LAK on r2SCAN geometries predicts that an O atom (bonded to 3 In and 1 Ga; to 2 In and 1 Ga without the defect; 3.96 Å from the defect) at an O vacancy (charge 0; the missing O was bonded to 1 Ga and 2 Zn; nearest metals Ga at 1.5 Å, Zn at 1.5 Å, Zn at 2.2 Å, Ga at 3.2 Å and Ga at 3.6 Å) in amorphous InGaZnO4 (a-InGaZnO4) (remark: such values missed their lab check; a learned potential made the glass) has a quadrupole coupling C_Q of ¹⁷O of 2.80 MHz.

r²SCAN gives an O atom (bonded to 3 In; to 4 In without the defect; 2.83 Å from the defect) at an O vacancy (charge +2; the missing O was bonded to 4 In; nearest metals In at 2.2 Å, In at 2.3 Å, In at 2.3 Å, In at 2.7 Å and In at 3.6 Å) in amorphous In2O3 (a-In2O3) (remark: such values missed their lab check; a learned potential made the glass; includes a lasting rearrangement of the glass) a quadrupole coupling C_Q of ¹⁷O of 5.42 MHz and a field-gradient asymmetry η of 0.47.

LAK on r2SCAN geometries predicts that an O atom (bonded to 3 Ga; 3.03 Å from the defect) at an O vacancy holding one H (charge +1; as H on metal; the missing O was bonded to 1 In and 2 Ga; nearest metals Ga at 1.8 Å, Ga at 2.2 Å, In at 2.5 Å, Ga at 2.8 Å and In at 3.6 Å) in amorphous indium-gallium oxide (1:1 In:Ga) (remark: such values missed their lab check; a learned potential made the glass) has a quadrupole coupling C_Q of ¹⁷O of 3.90 MHz.

r²SCAN predicts that an O atom (bonded to 1 In and 3 Zn; 3.23 Å from the defect) at an O vacancy (charge 0; the missing O was bonded to 2 In and 1 Ga; nearest metals Ga at 1.5 Å, In at 1.8 Å, Zn at 3.2 Å, In at 3.3 Å and Zn at 3.4 Å) in amorphous multicomponent oxide with In, Ga and Zn cations in a mole ratio of 5:1:6 (remark: such values missed their lab check; a learned potential made the glass; includes a lasting rearrangement of the glass) has a quadrupole coupling C_Q of ¹⁷O of 2.81 MHz and a field-gradient asymmetry η of 0.13.

r2SCAN with semicore states gives an O atom (bonded to 4 Zn at 1.92 to 2.20 Å) in amorphous gallium-zinc oxide (1:5 Ga:Zn) (pristine structure from quench run 2) (remark: such values missed their lab check; a learned potential made the glass) a quadrupole coupling C_Q of ¹⁷O of -2.66 MHz.

HSE06 on r2SCAN geometries predicts that an O atom (neighbours Ga at 1.84 Å (which has 4 O), Ga at 1.87 Å (4 O), Ga at 2.08 Å (5 O); 3.33 Å from the defect) at an O vacancy (charge +2; the missing O was bonded to 3 Ga; nearest metals Ga at 2.2 Å, Ga at 2.3 Å, Ga at 2.7 Å, Ga at 3.3 Å and Ga at 3.8 Å) in amorphous Ga2O3 (a-Ga2O3) (remark: such values missed their lab check; a learned potential made the glass) has a quadrupole coupling C_Q of ¹⁷O of 5.52 MHz and a field-gradient asymmetry η of 0.43.

HSE06 on r2SCAN geometries predicts that an O atom (bonded to 3 In and 1 Zn; 3.63 Å from the defect) at an O vacancy holding one H (charge -1; as H on metal; the missing O was bonded to 1 In, 1 Ga and 2 Zn; nearest metals In at 1.4 Å, In at 2.1 Å, In at 2.1 Å, Zn at 3.0 Å and Ga at 3.4 Å) in amorphous multicomponent oxide with In, Ga and Zn cations in a mole ratio of 4:2:3 (remark: such values missed their lab check; a learned potential made the glass; metals trap two of the electrons, and in HSE06 such forms are almost never as stable as charge +1) has a quadrupole coupling C_Q of ¹⁷O of -2.57 MHz.

r2SCAN with semicore states gives an O atom (bonded to 1 In, 1 Ga and 1 Zn at 1.80 to 2.11 Å) (the lower in coupling of 2 such) in amorphous multicomponent oxide with In, Ga and Zn cations in a mole ratio of 3:2:1 (pristine structure from quench run 2) (remark: such values missed their lab check; a learned potential made the glass) a quadrupole coupling C_Q of ¹⁷O of -3.61 MHz.

LAK on r2SCAN geometries predicts that an O atom (bonded to 1 In and 2 Zn; 3.50 Å from the defect) at interstitial H (charge -1; as H on metal; nearest metals Zn at 1.7 Å, In at 1.8 Å, In at 3.1 Å, Zn at 3.1 Å and In at 3.3 Å) in amorphous indium-zinc oxide (1:1 In:Zn) (remark: such values missed their lab check; a learned potential made the glass; usually not the lowest form at this charge; includes a lasting rearrangement of the glass) has a quadrupole coupling C_Q of ¹⁷O of 3.89 MHz.

LAK on r2SCAN geometries gives an O atom (bonded to 3 In and 1 Zn; 3.20 Å from the defect) at an O vacancy holding two H (charge 0; as two H on metals; the missing O was bonded to 4 In; nearest metals In at 2.1 Å, In at 2.2 Å, In at 2.7 Å, In at 3.0 Å and In at 3.5 Å) in amorphous indium-zinc oxide (2:1 In:Zn) (remark: such values missed their lab check; a learned potential made the glass; the structure isn't a minimum in HSE06) a quadrupole coupling C_Q of ¹⁷O of -1.33 MHz.

HSE06 on r2SCAN geometries predicts that an O atom (bonded to 2 In and 2 Zn; 3.08 Å from the defect) at an O vacancy holding one H (charge +1; as H on metal; the missing O was bonded to 2 In, 1 Ga and 1 Zn; nearest metals In at 2.0 Å, In at 2.2 Å, Zn at 2.5 Å, Ga at 2.8 Å and Zn at 3.6 Å) in amorphous In-Ga-Zn oxide (In:Ga:Zn = 5:1:3) (remark: such values missed their lab check; a learned potential made the glass; the structure isn't a minimum in HSE06) has a quadrupole coupling C_Q of ¹⁷O of -2.04 MHz.

LAK on r2SCAN geometries predicts that an O atom (bonded to 1 In and 2 Ga; 2.75 Å from the defect) at an O vacancy holding one H (charge -1; as H on metal; the missing O was bonded to 1 In, 1 Ga and 2 Zn; nearest metals Zn at 1.9 Å, Ga at 1.9 Å, Zn at 2.4 Å, In at 3.2 Å and Ga at 3.4 Å) in amorphous In-Ga-Zn oxide (In:Ga:Zn = 3:1:2) (remark: such values missed their lab check; a learned potential made the glass; it may ionize in a larger cell; metals trap two of the electrons, and in HSE06 such forms are almost never as stable as charge +1) has a quadrupole coupling C_Q of ¹⁷O of 5.92 MHz.